Simulation summary

According to HSE06 (relaxed in HSE06) + transition-state theory with r2SCAN prefactors, an O vacancy occupied by two H in amorphous In-Ga-Zn oxide with In:Ga:Zn = 2:1:2 (averaged across sites) (remark: a learned potential made the glass; not checked against measurements; a larger cell would probably lower r2SCAN's barrier at some sites) has a lg of the lowest-barrier 2 metal–H → H2 rate in s⁻¹, 0 charge state, 100 °C of -7.3, a lg of the lowest-barrier 2 metal–H → H2 rate in s⁻¹, 0 charge state, 250 °C of -1.4 and a lg of the lowest-barrier 2 metal–H → H2 rate in s⁻¹, 0 charge state, 400 °C of 1.9. According to HSE06 ΔSCF on r2SCAN+rVV10 geometries, an O atom (in a molecule with no bond to the surface; bonded to H and C; accepting an H bond from O, donating an H bond to O) of intact adsorbed MeOH on Si(100)-(2×1):H,OH with one of each on every dimer and all OH along the same edge of the row (adsorbate coverage of 0.85 per nm²) (remark: not checked against measurements) has an O 1s core-level shift relative to O bonded to H and C in gas-phase methanol of -1.75 eV. According to DD-r2SCAN, rhodium substituting for aluminum in α-Al2O3 (space group R-3c, #167) (μ_tot(q = +1) = 1 μB, μ_tot(q = 0) = 0 μB) (remark: such values missed their lab check) has a structural relaxation energy of the q = +1 state from the atomic positions of the q = 0 state of 0.99 eV, a Huang–Rhys factor in charge state +1, starting from the geometry of charge state 0 of 11, an effective phonon energy ħΩ in charge state +1, along the +1/0 configuration coordinate of 85 meV, a structural relaxation energy of the q = 0 state from the atomic positions of the q = +1 state of 1.01 eV, a Huang–Rhys factor in charge state 0, starting from the geometry of charge state +1 of 11 and an effective phonon energy ħΩ in charge state 0, along the +1/0 configuration coordinate of 85 meV. According to ωB97X-D3(BJ), gaseous HfF3(NH2) (name: amidotrifluorohafnium) has a zero-point energy of 0.821 eV, a lowest vibrational frequency in the harmonic approximation of 47 cm⁻¹ and a highest normal-mode frequency (harmonic) of 3662 cm⁻¹. According to r2SCAN, Y on Si's site in α-quartz SiO2 (space group P3221) (net spin 2 μB at charge +1 and 1 μB at charge 0) (remark: it has rearranged away from the named sites; the same atoms are lower as another defect; this method missed its lab check) has a (0/+) donor level above the valence band of 0.23 eV and a (0/+) donor level below the conduction band of 6.38 eV. At the DD-PBE0 on HSE06 geometries level, a cobalt interstitial in alpha-GaN (charge +2, spin 3/2, about C3v symmetry, nucleus: Co with 3 N at 2.04 Å and 6 Ga at 2.32 to 2.58 Å, part of the defect and with the most spin) shows a ∫(ρ↑ − ρ↓) dV over the atom's Voronoi cell of 2.466 electrons. According to HSE06, Al on Si's site next to C on Si's site in beta-Si3N4 (space group P63/m) (charge 0, spin 1/2, about C1 symmetry, nucleus: N with 3 Si at 1.74 to 1.75 Å, 2.82 Å from the atom with the most spin) has a Np↑ − Np↓ in the atom's PAW sphere of 0.037 electrons. At the vdW-DF2 level, WCl6 adsorbate on the clean (0001) surface of ruthenium (coverage 0.99 per nm², reacted: split into WCl4 (on Ru) and 2 × Cl (on Ru), 2 W-Cl bonds opened) (remark: the same calculation in r2SCAN+rVV10 missed its lab check; other products may be lower) shows an energy change on reactive adsorption of the gas-phase molecule (negative if exothermic) of -4.75 eV. According to rev-vdW-DF2, the reaction Mo((CH3)3CN)2Cl2(g) + 1/2 CH3OH(g) → Mo(s) + 2 CH3C(CH3)NH(g) + C2H4(g) + 1/2 CO(g) + 2 HCl(g) (remark: this method missed its lab check, putting depositions too far uphill) has a ΔE_elec of reaction of 4.06 eV, a reaction free energy at 200 °C with each gas at 1 bar of 0.70 eV, a reaction free energy at 300 °C with each gas at 1 bar of 0.08 eV and a reaction free energy at 400 °C with each gas at 1 bar of -0.53 eV. According to r2SCAN, arsenic substituting for nitrogen in wurtzite AlN (space group P63mc, #186) (uncharged) has an As off-site displacement Δr of 0.05 Å. According to PBEsol, chlorine substituting for carbon in 4H-SiC (polytype: 4H, site: C (hexagonal), charge: +3 e) (remark: from a small supercell, whose images affect the defect strongly) has an on-site force constant of Cl along the softest direction of 10.1 eV/Å², a middle eigenvalue of the on-site force-constant matrix of Cl of 10.2 eV/Å² and a maximum principal value of the onsite force-constant tensor Φii of the chlorine atom of 10.2 eV/Å². According to r2SCAN + transition-state theory, H_i in a-InGaZnO4 (quench rate 3 K/ps) (N = 168 atoms, sample 5) (remark: a learned potential made the glass; the activation energy is too high, to judge by measurements) has a diffusion activation energy of the defect (charge state +1, 100–400 °C) of 1.02 eV and an Arrhenius pre-exponential of the diffusivity as log10(D0 in cm²/s), q = +1, T = 100–400 °C of -1.7. According to LDA, B-doped wurtzite Ga0.75Sc0.25N with B on 12.5% of cation sites (stress-free, Ga30Sc12B6N48 SQS supercell, one configuration) (remark: not checked against measurements) has a longitudinal wave velocity along the c axis at constant electric displacement of 7.36 km s⁻¹. According to HSE06 on r2SCAN+rVV10 geometries, a free-standing (011) film of 8 cation layers cut from polar orthorhombic (Pca21) ZrO2 (polar axis c, with 1 × (O replaced by NH) on each face per 38 Å² cell, faces named by its polarization as cut) (remark: not checked against measurements; the film left that phase as it relaxed, and what it became depends on the search; rough, as the bare film leaves this phase) has a total-energy change per substitution of NH for O on the bare film, with uptake of NH3 and release of H2O (negative when energetically favoured) of 1.175 eV. According to r2SCAN+rVV10, the ligand transfer F* + Sn(acac)2 → acac* + SnF(acac), which hands acac to the added Al atom (originally bonded to 5 F) on α-AlF3(01-12) with one extra AlF3 formula unit (1.92 nm² slab cell) (remark: the product has a lower form) has a length of the newly formed O-Al bond in the product of 1.79 Å. According to ωB97M-V/SMD//B3LYP-D4, the aqueous H2O2 etch step on an oxidized Sn nitride surface (cluster Sn(OH)3-NHSn(OH)3, Sn-N bond broken, O-O bond kept) (with 3 extra explicit water molecules and 1 M etchant, route where the new group first attaches to the metal) (remark: this method missed its lab check; includes the metal's uptake of water; the metal may hold too few waters; forms with a further bridge, which can be much lower, were left out) has a Gibbs free energy of the reactant complex relative to the separated reactants at 25 °C of -92.4 kJ mol⁻¹, a Gibbs energy of the first transition state relative to the separated reactants (Sn-O forms, Sn-O breaks and H transfer, 25 °C) of 9.3 kJ/mol, a relative Gibbs energy ΔG of the intermediate (bond uncleaved, incoming non-water group bound to the metal, 25 °C, separated reactants as zero) of -80.6 kJ mol⁻¹, a G_rel(TS2) at 25 °C (Sn–N bond rupture, isolated reactants = 0) of -25.2 kJ mol⁻¹ and a product-complex free energy at 25 °C, referenced to the free reactants of -83.0 kJ mol⁻¹. At the r2SCAN (VASP) level, interstitial He at the intrinsic stacking fault on (111) in C (space group Fd-3m) (charge 0) (remark: not checked against measurements) shows a defect–fault interaction energy at the energetically preferred fault site, negative if attractive of -1.460 eV. According to scalar-relativistic Hartree-Fock, the Pd + Os system (two neutral atoms in free space) (lowest state found, E(AB) − E(A) − E(B)) (remark: not checked against measurements) has an E_int at R = 0.9 Å of 412.7 eV and an E_int at R = 1 Å of 249.3 eV. At the PBE0-D3(BJ) level, the gas-phase reaction cyclo[C(CH2CH3)(SiCl3)CHCHCHCH] → cyclo[C(SiCl3)CHCHCHCH] + C2H5 shows an enthalpy of reaction at 298 K of 283.2 kJ mol⁻¹ and a reaction entropy at 298 K and 1 bar of 217 J/(mol K). At the r2SCAN with spin–orbit coupling + Boltzmann transport with a constant mean free path level, CaPt2 (space group P63/mmc) (r2SCAN structure) (remark: not checked against measurements) shows an orbital contribution to the transverse MR ratio (3-axis avg., B·λ = 100 T·nm) of 2.3 %, an orbital contribution to the transverse MR ratio (3-axis avg., B·λ = 1000 T·nm) of 79 %, a relative resistivity change from orbital motion in a longitudinal magnetic field, averaged over three axes at Bℓ = 100 T nm of 0.82 % and a relative resistivity change from orbital motion in a longitudinal magnetic field, averaged over three axes at Bℓ = 1000 T nm of 14 %. According to RPBE, Al on Au(111) in pseudomorphic registry (remark: the same calculation in r2SCAN+rVV10 missed its lab check on wetting) has an energy change per atom on transferring metal from its unstrained bulk to monolayer 1 (negative when it wets) of -0.16 eV, an energy per atom to add ML 2, referenced to strain-free bulk metal of -0.09 eV, an energy per atom to add ML 3, referenced to strain-free bulk metal of 0.03 eV, a change in surface free energy from the first ML at 0 K, with the metal chemical potential set to the bulk metal of -0.33 J m-2, a −E_ads per atom for the first monolayer, relative to free atoms (positive = bound) of 3.31 eV and an energy per atom to bury the first monolayer beneath the top substrate layer of -0.45 eV. According to r2SCAN ΔSCF on r2SCAN+rVV10 geometries, an N atom (in C8H20HfN2; bonded to 2 C and Hf, and to Hf of the surface) of the adsorbed product of the step O-H* + O-Hf(NEt2)3* → (O)2Hf(NEt2)2* + HNEt2 (earlier: Hf(NEt2)4 binds at O-H and loses NEt2 as HNEt2) on hydroxylated monoclinic HfO2(-111), with 2.3 terminal OH and 2.3 bridging OH per nm² (coverage 0.76 per nm²) (remark: not checked against measurements; the product may have lower forms) has a core-level N 1s binding-energy shift (relative to N bonded to 2 C and Hf in gaseous Hf(NEt2)4) of 0.22 eV, an initial-state part of the N 1s shift (relative to N bonded to 2 C and Hf in gaseous Hf(NEt2)4) of 1.14 eV and a final-state (screening) part of the N 1s shift (relative to N bonded to 2 C and Hf in gaseous Hf(NEt2)4) of -0.92 eV. At the PBE0-D3(BJ) level, the gas-phase reaction Si(NMe2)4 + NH3 → Si(NH2)(NMe2)3 + HNMe2 shows an imaginary frequency of the transition state (absolute value) of 949 cm⁻¹, a d(N-H) of the breaking bond in the transition state of 1.349 Å, a d(Si-N) of the breaking bond in the transition state of 1.934 Å, a forming N-H bond length in the transition state of 1.202 Å and a forming Si-N bond length in the transition state of 2.032 Å. At the LDA on r2SCAN+rVV10 geometries level, Sc in place of Hf at the 180° domain wall on (100) in polar orthorhombic (Pca21) HfO2 (with the tetragonal pattern kept and the polar layers in register, charge -1, defect at (0, 0, 0) of the non-polar parent's cell, one defect per 51 Å² of wall, wall moving with oxygen staying in its cation tetrahedron) (remark: not checked against measurements; depends on the cell's width) shows an activation energy for motion of an equal area of pristine domain wall of 0.316 eV.